First-principles data

Within r2SCAN+rVV10, Rb₂MnSe₂ in Ibam is found to have a vibrational free energy (50 K) of 19 meV/atom, a vibrational free energy (100 K) of 11 meV/atom, a vibrational free energy (200 K) of -18 meV/atom, a vibrational free energy (298 K) of -59 meV/atom, a vibrational free energy (600 K) of -230 meV/atom and a vibrational free energy (1000 K) of -516 meV/atom.

Within r²SCAN, Zr₅CuSb₃ in P6₃/mcm is found to have a vibrational free energy (50 K) of 28 meV/atom, a vibrational free energy (100 K) of 24 meV/atom, a vibrational free energy (200 K) of 4 meV/atom, a vibrational free energy (298 K) of -27 meV/atom, a vibrational free energy (600 K) of -165 meV/atom and a vibrational free energy (1000 K) of -408 meV/atom.

ZnGaON in Pmc2₁ was studied in r²SCAN, where its vibrational free energy (50 K) equals 67 meV/atom, its vibrational free energy (100 K) equals 66 meV/atom, its vibrational free energy (200 K) equals 57 meV/atom, its vibrational free energy (298 K) equals 40 meV/atom, its vibrational free energy (600 K) equals -46 meV/atom and its vibrational free energy (1000 K) equals -215 meV/atom.

AgZnIrF₆ in P3̄1c was studied in r²SCAN, where its vibrational free energy (50 K) equals 47 meV/atom, its vibrational free energy (100 K) equals 43 meV/atom, its vibrational free energy (200 K) equals 28 meV/atom, its vibrational free energy (298 K) equals 3 meV/atom, its vibrational free energy (600 K) equals -112 meV/atom and its vibrational free energy (1000 K) equals -323 meV/atom.

Within r²SCAN, OsGa3 in P42/mnm is found to have a vibrational free energy (50 K) of 30 meV/atom, a vibrational free energy (100 K) of 26 meV/atom, a vibrational free energy (200 K) of 7 meV/atom, a vibrational free energy (298 K) of -23 meV/atom, a vibrational free energy (600 K) of -159 meV/atom and a vibrational free energy (1000 K) of -399 meV/atom.

Within r2SCAN+rVV10, chalcopyrite In₀.₅Al₀.₅As in I4̄2d is found to have a vibrational free energy (50 K) of 35 meV/atom, a vibrational free energy (100 K) of 31 meV/atom, a vibrational free energy (200 K) of 13 meV/atom, a vibrational free energy (298 K) of -16 meV/atom, a vibrational free energy (600 K) of -146 meV/atom and a vibrational free energy (1000 K) of -377 meV/atom.

Ti₆Ga₂O in Fm3̄m was studied in r²SCAN, where its vibrational free energy (50 K) equals 44 meV/atom, its vibrational free energy (100 K) equals 42 meV/atom, its vibrational free energy (200 K) equals 30 meV/atom, its vibrational free energy (298 K) equals 8 meV/atom, its vibrational free energy (600 K) equals -99 meV/atom and its vibrational free energy (1000 K) equals -300 meV/atom.

CuPtS₄ in C2/c was studied in r2SCAN+rVV10, where its vibrational free energy (50 K) equals 43 meV/atom, its vibrational free energy (100 K) equals 39 meV/atom, its vibrational free energy (200 K) equals 23 meV/atom, its vibrational free energy (298 K) equals -3 meV/atom, its vibrational free energy (600 K) equals -122 meV/atom and its vibrational free energy (1000 K) equals -338 meV/atom.

Within r²SCAN, Cu3Au-type MnNi₃ is found to have a vibrational free energy (50 K) of 39 meV/atom, a vibrational free energy (100 K) of 38 meV/atom, a vibrational free energy (200 K) of 25 meV/atom, a vibrational free energy (298 K) of 3 meV/atom, a vibrational free energy (600 K) of -109 meV/atom and a vibrational free energy (1000 K) of -315 meV/atom.

RbSmSe2 in R-3m was studied in r2SCAN+rVV10, where its vibrational free energy (50 K) equals 20 meV/atom, its vibrational free energy (100 K) equals 13 meV/atom, its vibrational free energy (200 K) equals -14 meV/atom, its vibrational free energy (298 K) equals -53 meV/atom, its vibrational free energy (600 K) equals -216 meV/atom and its vibrational free energy (1000 K) equals -493 meV/atom.

BaNb₂O₃(PO₄)₂ in R3̄c was studied in r²SCAN, where its vibrational free energy (50 K) equals 82 meV/atom, its vibrational free energy (100 K) equals 80 meV/atom, its vibrational free energy (200 K) equals 71 meV/atom, its vibrational free energy (298 K) equals 55 meV/atom, its vibrational free energy (600 K) equals -28 meV/atom and its vibrational free energy (1000 K) equals -190 meV/atom.

Within r²SCAN, Tl₂Ni₃Se₄ in Fmmm is found to have a vibrational free energy (50 K) of 23 meV/atom, a vibrational free energy (100 K) of 15 meV/atom, a vibrational free energy (200 K) of -15 meV/atom, a vibrational free energy (298 K) of -55 meV/atom, a vibrational free energy (600 K) of -222 meV/atom and a vibrational free energy (1000 K) of -504 meV/atom.